DFT results

TaRh2CuAl8 (Cmmm) | PBE | volumetric mass density: 5.104 g/cc | nearest-neighbor distance averaged over all atoms: 2.590 Å | a: 5.554 Å | lattice parameter b: 8.888 Å | lattice constant c: 8.779 Å | ⟨d_NN⟩ (Ta site, 10-fold coordination): 2.658 Å